First-principles data

Within r2SCAN, TiRuNi<sub>2</sub>Si<sub>8</sub> (titanium ruthenium nickel silicide) (space group P2/m) (under 2 GPa pressure) is found to have a cell parameter a of 6.230 Å, a b lattice parameter of 3.752 Å, a c of 7.475 Å, a D<sub>calc</sub> of 4.835 g/cm³, an average distance from each atom to its closest neighbor of 2.331 Å and a minimum distance from Ru to its nearest neighbors of 2.470 Å.
InMn3Al2O9 (space group Cmc21) was studied in PBE+U, where its cell parameter a equals 9.787 Å, its b lattice parameter equals 5.731 Å and its c equals 11.51 Å.